Simulation summary

[detailed balance with unit sticking on rev-vdW-DF2] RhF3/Rh(111) adsorption system (remark: this method missed its lab check on binding energies; some starts fell apart, so it may be short-lived): log10 of the desorption rate constant in s⁻¹ (200 °C) = -20.9, log10 of the desorption rate constant in s⁻¹ (300 °C) = -14.2, log10 of the desorption rate constant in s⁻¹ (400 °C) = -9.6
[rev-vdW-DF2//r²SCAN+rVV10] m-HfO2(-111) surface with mixed hydroxylation, 2.3 bridging and 2.3 terminal OH per nm², reaction O-H* + SiH2(NEt2)2 → O-SiH2(NEt2)* + HNEt2 (first ligand exchange), 1.31 nm² cell (remark: not checked against measurements; the by-product is still bonded; the reference surface relaxed to a lower form): reaction energy (from the separated reactants to the adsorbed products, before desorption) = -1.01 eV, desorption energy of the gaseous product = 0.88 eV
[r²SCAN+rVV10] (2,4-dimethylpentadienyl)(ethylcyclopentadienyl)ruthenium adsorbed on amorphous Al2O3 with 7.2 OH per nm², coverage 0.90 per nm², intact (remark: not checked against measurements; one small patch, and a learned potential made the glass; the surface is metastable, as it has a lower form): adsorption energy (negative if bound) = -1.30 eV
[HISS + one-dimensional multiphonon theory with HSE06 coupling] wurtzite GaN, interstitial O atom, net spin 1 μB at charge -1 and 0 μB at charge -2, in a metastable form at charge -2 (remark: one charge is never the lowest (negative U); other routes probably dominate; depends on where the coupling is taken; such values missed their lab check badly, and real capture can be far faster): direct multiphonon capture cross-section at 300 K (hole capture at charge -2) = 3.2e-21 cm²
[HSE06 (partly with r²SCAN force constants) + T-matrix and Boltzmann transport] wurtzite AlN (P63mc, #186), Au atom occupying an Al lattice site, charge -2, no free-carrier scattering, 1e20 defects/cm³, averaged over directions (remark: the same calculation in r2SCAN missed its lab check on dopants that give free carriers; the defect's scattering is probably a little low; may not be converged in the phonon mesh; from a small supercell, whose images affect the defect strongly): lattice thermal conductivity at 200 K = 141 W/(m K), lattice thermal conductivity at 400 K = 97.9 W/(m K), lattice thermal conductivity at 600 K = 73.4 W/(m K)
[PBEsol on r²SCAN geometries] an extra Al atom in amorphous silicon oxycarbide with 9% C and no H, Fermi level at mid-gap (remark: not checked against measurements; the glass is a bond-switching model): most stable charge state = 1 e
[CCSD(T)//ωB97X-D3(BJ)] gas-phase silylation reaction SiCl4 + SiH2Cl2 → SiHCl2SiCl3 + HCl (remark: not checked against measurements): reaction enthalpy at 298 K = 91.9 kJ/mol
[LDA] Al0.67Sc0.33N in the zinc blende structure with calcium occupying 6.25% of the cation sites and compensating vacancies at 2.08% of the nitrogen sites, stress-free, one quasi-random Al29Sc16Ca3N47 cell (remark: not checked against measurements): lattice constant a = 4.548 Å